formula; symmetry; case; functional; result
orthorhombic Bi₃Y₄Sb; Cmmm; -; HSE06 hybrid DFT; "electronic density of states near the Fermi level (within about 0.2 eV) 0.093 states/eV per atom; polycrystalline shear modulus in the Voigt-Reuss-Hill approximation 36.19 GPa; Hill Young's modulus EH 90.30 GPa; Poisson's ratio (Voigt–Reuss–Hill average) 0.248; longitudinal wave velocity of the polycrystalline aggregate 3.815 km/s; polycrystalline shear wave velocity 2.209 km/s"
Ni2GaSb; P-6m2; -; DFT (PBEsol); "electronic density of states near the Fermi level (within about 0.2 eV) 0.520 states/eV per atom; mean carrier speed at the Fermi energy 6.431 10⁵ m/s; direction-averaged Drude plasma frequency 6.689 eV; ab-plane unscreened plasma frequency 7.458 eV; Drude plasma energy ħω_p along the c axis 4.795 eV; ρ × λ (directional average) 8.478 10⁻¹⁶ Ω m²"
tetragonal Ga₂AgZr; P4/mmm; -1.5% biaxial strain in the (001) plane; DFT-LDA; "electronic density of states near the Fermi level (within about 0.2 eV) 0.349 states/eV per atom; mean carrier speed at the Fermi energy 6.336 10⁵ m/s; strain energy per atom 5.255 meV/atom; ⟨σ∥⟩ (tension positive) -3.261 GPa"
orthorhombic Ti₂SiGe₃; Amm2; on the lattice of Mo2SiGe3; DFT-LDA; electronic density of states near the Fermi level (within about 0.2 eV) 0.830 states/eV per atom
tetragonal AlMo₂W; P4₂/mmc; -; HSE06 hybrid DFT; electronic density of states near the Fermi level (within about 0.2 eV) 0.361 states/eV per atom
Zr3Sn; Pmmn; -; HSE06 hybrid DFT; electronic density of states near the Fermi level (within about 0.2 eV) 0.639 states/eV per atom
tetragonal Cu₂AgAu₃; P4/mmm; -; HSE06 hybrid DFT; electronic density of states near the Fermi level (within about 0.2 eV) 0.236 states/eV per atom
hexagonal Al₄MgSr; P6/mmm; +1% uniaxial strain along [11-20]; r2SCAN meta-GGA; electronic density of states near the Fermi level (within about 0.2 eV) 0.479 states/eV per atom
monoclinic BiInS₂; P2/c; -; HSE06 hybrid DFT; electronic density of states near the Fermi level (within about 0.2 eV) 0.093 states/eV per atom
Ni2In-type dicobalt germanide; -; -; WC; electronic density of states near the Fermi level (within about 0.2 eV) 1.010 states/eV per atom
Pt3SiGe4; R3m; -; vdW-DF-cx; electronic density of states near the Fermi level (within about 0.2 eV) 0.397 states/eV per atom
tetragonal MoTiZr; I4mm; -; r2SCAN+rVV10; "electronic density of states near the Fermi level (within about 0.2 eV) 1.383 states/eV per atom; mean carrier speed at the Fermi energy 2.634 10⁵ m/s"